DFT results

Calculations on VO in P63mc, hexagonal with RPA@r2SCAN yield a relative total energy (R-3m phase taken as zero) of 75.11 meV/atom. With r2SCAN, we obtain for melonite (NiTe2) (remark: doubtful: it includes the strain energy of another functional's geometry) a relative total energy (R-3m phase taken as zero) of -30.52 meV/atom. With HSE06, we obtain for AgBiTe2 in P4/mmm, tetragonal (remark: doubtful: it includes the strain energy of another functional's geometry) a relative total energy (R-3m phase taken as zero) of 108.2 meV/atom. With WC, we obtain for Na5InF8 in R-3m (started as C2/m) (remark: doubtful: it includes the strain energy of another functional's geometry) a relative total energy (R-3m phase taken as zero) of 0.04 meV/atom. With HSE06, we obtain for CaYSe2 in P63/mmc, hexagonal (remark: doubtful: it includes the strain energy of another functional's geometry) a relative total energy (R-3m phase taken as zero) of 49.80 meV/atom. With HSE06+D3(BJ), we obtain for SeS2 in Pa-3, cubic (remark: doubtful: it includes the strain energy of another functional's geometry) a relative total energy (R-3m phase taken as zero) of 229.7 meV/atom. Calculations on P in R-3m, rhombohedral (initialized in the C2/m phase) with PET-OMat-S (machine-learned potential) (remark: doubtful: it includes the strain energy of another functional's geometry) yield a relative total energy (R-3m phase taken as zero) of -0.01 meV/atom. With RPA@r2SCAN, we obtain for fcc Hf a relative total energy (R-3m phase taken as zero) of 49.49 meV/atom.